DFT results

Q: What does r2SCAN+rVV10 give for C12H9ClN4Pt (C2/c)?
A: The C–H nearest-neighbor distance is 1.08 Å, the C–N nearest-neighbor distance is 1.33 Å, the distance between nearest carbon atoms is 1.38 Å, the Pt–C nearest-neighbor distance is 1.91 Å and the Pt–Cl nearest-neighbor distance is 2.43 Å.

Task: estimate the r²SCAN result for BaPt3P (P4/nmm).
Answer: abs. cross section per particle volume (small sphere in water, 400–700 nm) 16 μm²/μm³ and abs. cross section per particle volume (small sphere in water, 700–1350 nm) 5.5 μm²/μm³

Task: estimate the r2SCAN shifted to the HSE06 gap result for Cs3Nb5O14 (P31m).
Answer: photon energy at which the direct absorption coefficient reaches 1 μm⁻¹ 5.36 eV, computed E_onset − Eg 0.17 eV, photon energy at which the direct absorption coefficient reaches 10 μm⁻¹ 5.36 eV, α_dir(589 nm) 0.00 per μm and ideal solar cell efficiency for a 0.5 μm thick absorber with direct absorption only 0.0 %

Task: estimate the r²SCAN result for HoCo2Ge2 (I4/mmm).
Answer: Ge NQCC (absolute value) 36.3 MHz and position of the highest-frequency peak in the germanium NQR spectrum 6.05 MHz

Q: What does r²SCAN give for V3CrAl (C2/m)?
A: The vanadium 3d occupation number per atom is 3.9, the occupied V 3d band center relative to the Fermi level is -1.46 eV, the chromium 3d occupation number per atom is 5.2, the occupied Cr 3d band center relative to the Fermi level is -1.75 eV, the aluminum 3p occupation number per atom is 2.6 and the occupied Al 3p band center relative to the Fermi level is -2.78 eV.

Q: What does r2SCAN + spin-orbit coupling give for BaAg2Se2 (C2/c)?
A: The band gap Eg including spin-orbit coupling (r2SCAN) is 1.46 eV.

Task: estimate the r²SCAN result for Rh8SnSb2 (Immm).
Answer: antimony 5s occupation number per atom 1.5, occupied Sb 5s band center relative to the Fermi level -10.43 eV, antimony 5p occupation number per atom 3.2 and occupied Sb 5p band center relative to the Fermi level -4.49 eV

Q: What does r²SCAN give for SrDyAl3O7 (Cmm2)?
A: The ΔEf is -3.44 eV atom⁻¹.